Computed values

zincblende AlAs, -4.5% biaxial strain parallel to (001), zero out-of-plane strain / DFT-PBEsol / theoretical lowest direct bandgap: 2.513 eV [measured: unstrained AlAs (zincblende, F-43m): smallest direct gap 3.03 eV (300 K, excitonic gap, photoluminescence)]
SnSSe, sheet / DFT-PBEsol (remark: without LO-TO splitting) / highest-frequency Γ mode without LO–TO splitting: 326 cm^-1
Zr3TiO8 in I-42m, -1% biaxial strain in the (001) plane / PET-OMat-S (machine-learned potential) / V/N: 11.2 Å^3/atom
ZrAlB4 in Pmmm / DFT-PBEsol / ΔEf: -0.50 eV atom⁻¹
SnSi7 in P-43m, uniaxial [110] strain of +1% / PET-OMat-S (machine-learned potential) / frequency of the lowest Γ-point optical mode (negative values denote imaginary frequencies): 98.48 cm^-1
V2Cl3Br3, 2D slab, at the lattice parameters of Ti2Cl3Br3 / DFT-HSE06 / net spin moment: 0.50 μB per atom
HfZrTi2O8 in C222, -3% uniaxial strain along [010] / DFT-PBE / V/N: 12.9 Å^3/atom
KMoTl2F6 in Fm-3m / DFT-PBE / net spin moment: 0.30 μB per atom